Crystal & Case & Functional & Remark & Result \\
\hline
thermal ALD of NiSi on Ni/Si-terminated NiSi(111) from Ni(EtCp)2, then SiH3Cl & doses: 10 Pa for 2 s then 100 Pa for 10 s, with 5 s purges & a mean-field microkinetic model on r2SCAN+rVV10//rev-vdW-DF2 (worse than guessing on published processes) & this model missed its lab check; growth from the precursor alone may be false; the model has no sink for the precursor's carbon, so any that stays limits growth; no growth of NiSi, with solid C favoured; that may be false, as this functional puts deposition too far uphill & net per-cycle Ni growth at 300 °C 0.019 atoms/nm²; net per-cycle Si growth at 300 °C 0.00 atoms/nm²; net per-cycle Ni growth at 400 °C 0.13 atoms/nm²; net per-cycle Si growth at 400 °C 0.048 atoms/nm² \\
thermal ALD cycle NiCl2 / purge / CH3CH2OH / purge for Ni on Ni(111) & doses: 10 Pa for 2 s then 100 Pa for 10 s, with 5 s purges & a mean-field microkinetic model on RPBE//rev-vdW-DF2 (worse than guessing on published processes) & this model missed its lab check; growth may be false or begin too cold, as the functionals may put it too far downhill; no growth of Ni & net per-cycle Ni growth at 100 °C 0.00 atoms/nm²; net per-cycle Ni growth at 200 °C 0.00 atoms/nm²; net per-cycle Ni growth at 300 °C 0.00 atoms/nm²; net per-cycle Ni growth at 400 °C 0.00 atoms/nm² \\
thermal-mode ALD of NiSi2, step 1 NiCl2, step 2 SiH2Cl2, on the Si-terminated NiSi2(111) growth surface & doses: 10 Pa for 2 s then 100 Pa for 10 s, with 5 s purges & a mean-field microkinetic model on RPBE//rev-vdW-DF2 (worse than guessing on published processes) & this model missed its lab check; growth may be false or begin too cold, as the functionals may put it too far downhill; growth from the precursor alone may be false; some by-products' volatility is assumed; saturation is unsure, as dense layers rebuild the surface; no growth of NiSi2; not yet steady & net per-cycle Ni growth at 300 °C 0.00 atoms/nm²; net per-cycle Si growth at 300 °C 0.00 atoms/nm² \\